transition-state theory on optB88-vdW//r²SCAN+rVV10 gives the reaction EtOH → OEt* + H* (by O-H scission, opening one of the surface's Si-O bonds; EtOH = ethanol) on methyl-functionalized amorphous SiO2 (model of SiOCH) with 2.8 Si-CH3/nm² and 1.4 OH/nm² (1.45 nm² cell, gas at 10 Pa) (remark: r2SCAN+rVV10 missed its lab check on sticking probabilities; one patch of a glass that a learned potential made; the product can fall back, so it assumes a further step that takes 1 s; the slab may have a lower form) a log10(net TOF / s⁻¹) at 150 °C, without competing reactions of -4.4, a log10(net TOF / s⁻¹) at 250 °C, without competing reactions of -6.0, a log10(net TOF / s⁻¹) at 350 °C, without competing reactions of -7.1 and a log10(net TOF / s⁻¹) at 450 °C, without competing reactions of -7.9.